DFT results

Crystal, System, Theory, Remark, Result
bare Cu(100), "ordered monolayer of the alkyne C14H26 (R-C≡CH → RCC* + ½ H2, R = dodecyl), 3.94 molecules per nm², 1 per cell", BEEF-vdW on rev-vdW-DF2 geometries, this kind of calculation missed its lab check; such changes were mostly too negative, ΔΦ -1.44 eV
α-cristobalite SiO2(101) with 4.9 single silanols per nm², "ordered monolayer of the aminosilane C16H21NSi (O-H* + R-SiMe2(NMe2) → O-SiMe2R* + HNMe2, R = biphenyl-4-yl), 2.45 molecules per nm², 2 per cell", r²SCAN+rVV10 on rev-vdW-DF2 geometries, this kind of calculation missed its lab check; such changes were mostly too negative, "ΔWF upon coating (vacuum-level offset, band bending not included) -0.68 eV"
bare monoclinic WO3(001) substrate, "ordered monolayer of the thiol C6H6S (R-SH → RS* + H*, R = phenyl, H* on a surface anion), areal density 3.69 nm⁻², 2-molecule supercell", BEEF-vdW on rev-vdW-DF2 geometries, "this kind of calculation missed its lab check; such changes were mostly too negative; protons moved, so the layer isn't quite the equation's product", "ΔWF upon coating (vacuum-level offset, band bending not included) -1.80 eV"
adsorbate-free Ru(0001) surface, "ordered monolayer of the thiol C8H18S (R-SH → RS* + ½ H2, R = octyl), areal density 4.54 nm⁻², 2-molecule supercell", r²SCAN+rVV10 on rev-vdW-DF2 geometries, this kind of calculation missed its lab check; such changes were mostly too negative, ΔΦ -1.63 eV